Simulation summary

Compound & Space group & Functional & Permittivity at 633 nm (ε1) & Permittivity at 633 nm (ε2) \\
\hline
Mo$_2$Tm$_2$C$_3$ & C2/m & r²SCAN & 4.4 & 14 \\
Zn$_2$Pd$_2$Mg$_7$ & C2/m & r²SCAN & -18 & 18 \\
In$_{17}$Ba$_2$ & R$\bar{3}$m & r²SCAN & -30 & 24 \\
Ta6MnRu & I4/mmm & r²SCAN & -0.10 & 24 \\
Al$_4$Zn$_3$PdLa$_2$ & P$\bar{4}$m2 & r²SCAN & -2.9 & 24 \\
DyNiSb2 & P4/nmm & r²SCAN & -2.0 & 8.9 \\
TaZr$_2$C$_3$ & I4/mmm & r²SCAN & 7.2 & 7.9 \\
Au$_4$Mg$_6$Ba & P$\bar{6}$m2 & r²SCAN & -12 & 17 \\
SnSc$_4$N$_2$S & P$\bar{6}$m2 & r²SCAN & 1.4 & 11 \\
Zn$_3$Hf & Cmcm & r²SCAN & -0.47 & 21 \\
AgCuCa$_4$N$_2$ & Amm2 & r²SCAN & 0.47 & 11 \\
Ag$_6$BaSe$_4$ & I4/mmm & r²SCAN & 10 & 6.7 \\
AlRu$_4$Sc$_3$ & Pmmm & r²SCAN & -0.86 & 6.8 \\
Pd$_2$ScSi$_2$ & P4/nmm & r²SCAN & 1.7 & 17 \\
NbZrHf$_2$N & P4/mmm & r²SCAN & -2.4 & 20 \\
Pt$_7$MgCa$_2$P$_3$ & I$\bar{4}$m2 & r²SCAN & -5.3 & 20 \\
GaPt$_3$Pd$_4$ & C2/m & r²SCAN & -13 & 20 \\
Ni$_{16}$Nb$_6$Ge$_7$ & Fm$\bar{3}$m & r²SCAN & -0.80 & 25 \\
AlAgLi & P3m1 & r²SCAN & -0.63 & 19 \\
GaZn$_4$Pt$_3$La$_2$ & P$\bar{4}$m2 & r²SCAN & -7.1 & 15 \\
Mo$_2$W$_4$NbTa & P$\bar{4}$m2 & r²SCAN & -3.8 & 21 \\
IrLa$_2$S & R$\bar{3}$m & r²SCAN+rVV10 & 13 & 7.4 \\
AlIn$_2$Pd$_5$ & Pbam & r²SCAN & -8.9 & 12 \\
C54 TiGe$_2$ & - & r²SCAN & 5.9 & 22 \\